DFT results

Ba₂LaYPd₄ (space group P2/c) by DFT (r2SCAN) -> ΔEf -0.71 eV atom⁻¹
La₁₆Ni₇VO₂₄F₁₆ (space group P1̄), gap: own, wavelength: 589, thickness: 500 by r2SCAN+U with independent particles and r2SCAN+U's gap, where absorption reaches 1 per μm (remark: 1.95 eV above the gap) -> photon energy at α = 1 × 10⁴ cm⁻¹ 3.15 eV
Ag₂HgGeSe₂S₂ (space group P1) by DFT (r2SCAN) -> calculated minimum direct energy gap 0.71 eV
MgPtSn (space group F-43m) by DFT (r2SCAN) -> density 8.99 g/cm³, formation energy ΔEcp relative to the most competing phases -34 meV per atom, cohesive energy (E_coh) 4.28 eV atom⁻¹, electronic density of states at the Fermi level N(EF) 0.41 per eV per atom
K₂PdSe₂ (space group C2/m) by r2SCAN+rVV10 -> ΔEf -1.01 eV atom⁻¹
BiSn2Te4 (space group R-3m) by r2SCAN+rVV10 -> K0 34 GPa
YPt₂B (space group P6₂22) by DFT (r2SCAN) -> density 12.49 g/cm³, formation energy ΔEcp relative to the most competing phases -84 meV per atom, cohesive energy (E_coh) 6.50 eV atom⁻¹, electronic density of states at the Fermi level N(EF) 0.20 per eV per atom
(VO)2P2O7 (space group Pbcn) by r2SCAN+U -> total magnetic moment per atom 0.00 Bohr magnetons per atom